First-principles data

According to r2SCAN+U, CuCr2P4O14 (P21/c) has an E_form of -2.33 eV atom⁻¹.
According to DFT (r2SCAN), Pu2BrF4 (R-3m) has an E_form of -3.63 eV atom⁻¹.
At the DFT (r2SCAN) level, RuMgK2H6 (P-3m1) shows an E_form of -0.41 eV atom⁻¹.
According to r2SCAN+rVV10, Zr2MnNa2Te6 (C2/m) has an E_form of -0.98 eV atom⁻¹.
According to DFT (r2SCAN), In2Rh3Ti2 (R-3m) has an E_form of -0.73 eV atom⁻¹.
At the DFT (r2SCAN) level, Gd5C6Cl3 (C2/m) shows an E_form of -1.09 eV atom⁻¹.
According to r2SCAN+rVV10, CuLaBaS3 (Pnma) has an E_form of -1.94 eV atom⁻¹.
At the r2SCAN+rVV10 level, Pr2USe5 (Pnma) shows an E_form of -2.00 eV atom⁻¹.
According to DFT (r2SCAN), AgNiLa2 (P4/mmm) has an E_form of -0.22 eV atom⁻¹.
According to r2SCAN+rVV10, C16H18ClNO2 (P21) has an E_form of -0.20 eV atom⁻¹.
At the DFT (r2SCAN) level, InAu3Sr2Ge4 (P-4m2) shows an E_form of -0.49 eV atom⁻¹.
According to r2SCAN+rVV10, Nd2Br5 (P21/m) has an E_form of -2.11 eV atom⁻¹.